Computed values

H at an interstitial site in amorphous Ga-Zn oxide (Ga:Zn = 2:1 at. ratio), average of 3 sites, each coordinated by 2 Zn by hybrid DFT (HSE06) (remark: a learned potential made the glass; not checked against measurements) -> easiest single-hop barrier for conversion of metal-bound hydrogen to hydroxyl, charge state -1 1.75 eV
interstitial H in amorphous In-Ga-Zn oxide (In:Ga:Zn = 1:3:2), mean over 4 sites with 2 Zn around the site by hybrid DFT (HSE06) (remark: a learned potential made the glass; not checked against measurements; in r2SCAN it would probably ionise first at some sites) -> smallest activation energy for an elementary H jump between metal cations, charge state -1 0.72 eV
H at an interstitial site in amorphous In-Zn oxide (In:Zn = 2:1 at. ratio), avg. over sites by DD-PBE0 (remark: a learned potential made the glass; not checked against measurements; in r2SCAN it would probably ionise first at some sites; a larger cell would probably lower r2SCAN's barrier at some sites) -> smallest activation energy for an elementary H jump between metal cations, charge state -1 0.98 eV
V_O in amorphous In-Ga-Zn-O (In:Ga:Zn = 1:2:1 at. ratio), avg. over sites by hybrid DFT (HSE06) (remark: a learned potential made the glass; not checked against measurements) -> lowest single-hop barrier, charge +2, vacancy moving 0.59 eV
interstitial H in amorphous InGaZnO4, mean over sites by DD-PBE0 (remark: a learned potential made the glass; not checked against measurements; only 19 of 64 sites gave a value; in r2SCAN it would probably ionise first at some sites; a larger cell would probably lower r2SCAN's barrier at most sites) -> easiest single-hop barrier for conversion of metal-bound hydrogen to hydroxyl, charge state -1 1.29 eV
a-In2O3 with interstitial H, mean over 5 sites with 2 In around the hydroxyl's O by hybrid DFT (HSE06) (remark: a learned potential made the glass; not checked against measurements) -> minimum one-hop energy barrier, proton to another O atom, q = +1 0.53 eV
interstitial hydrogen in amorphous indium gallium zinc oxide (In:Ga:Zn = 3:1:1), avg. over sites by hybrid DFT (HSE06) (remark: a learned potential made the glass; not checked against measurements; in r2SCAN it would probably ionise first at some sites) -> smallest activation energy for an elementary H jump between metal cations, charge state -1 0.75 eV
O-site vacancy in 5:1 In:Zn amorphous oxide (cation atomic ratio), avg. over sites by HSE06 (relaxed in HSE06) (remark: a learned potential made the glass; not checked against measurements) -> lowest single-hop barrier, charge +2, vacancy moving 0.56 eV